{"formula": "ZnPTe3", "sg": "C2/m", "case": "atomically thin sheet, 1L", "xc": "PBE+D3(BJ)", "mean nearest-neighbor separation [Å]": 2.493, "vertical height h between the lowest and highest atoms [Å]": 3.597, "lattice parameter a [Å]": 6.758}
{"formula": "ordered Ga0.8Al0.2As(100) surface", "sg": "Imm2", "case": "d_slab = 4.0 Å", "xc": "r²SCAN", "mean nearest-neighbor separation [Å]": 2.388, "extent of the slab's atomic coordinates along the surface normal [Å]": 2.479, "separation of the closest pair of atoms [Å]": 2.385}
{"formula": "ReSb4(010) surface", "sg": "P-1", "case": "d_slab = 6.5 Å", "xc": "GGA-PBEsol", "mean nearest-neighbor separation [Å]": 2.609, "extent of the slab's atomic coordinates along the surface normal [Å]": 4.860, "separation of the closest pair of atoms [Å]": 2.252}
{"formula": "TiNbN2(001) surface", "sg": "I4_1/amd", "case": "d_slab = 8.6 Å", "xc": "GGA-PBEsol", "mean nearest-neighbor separation [Å]": 2.107, "extent of the slab's atomic coordinates along the surface normal [Å]": 6.781, "separation of the closest pair of atoms [Å]": 2.032}
{"formula": "Au3CuSn4(10-10) surface", "sg": "P-3m1", "case": "d_slab = 7.4 Å", "xc": "GGA-PBEsol", "mean nearest-neighbor separation [Å]": 2.681, "extent of the slab's atomic coordinates along the surface normal [Å]": 5.863, "separation of the closest pair of atoms [Å]": 2.599}
{"formula": "ordered Mg0.25Cd0.75S0.5Se0.5(010) surface", "sg": "Cm", "case": "d_slab = 10.5 Å", "xc": "GGA-PBEsol", "mean nearest-neighbor separation [Å]": 2.488, "extent of the slab's atomic coordinates along the surface normal [Å]": 8.970, "separation of the closest pair of atoms [Å]": 2.372}
{"formula": "ordered Hf0.5Zr0.5Se2(100) surface", "sg": "I-4m2", "case": "d_slab = 10.5 Å", "xc": "GGA-PBEsol", "mean nearest-neighbor separation [Å]": 2.543, "extent of the slab's atomic coordinates along the surface normal [Å]": 8.777, "separation of the closest pair of atoms [Å]": 2.473}
{"formula": "2H-WTe2", "case": "atomically thin sheet, N = 2 layers", "xc": "rev-vdW-DF2", "mean nearest-neighbor separation [Å]": 2.735, "vertical height h between the lowest and highest atoms [Å]": 10.69, "avg. interlayer spacing [Å]": 7.050}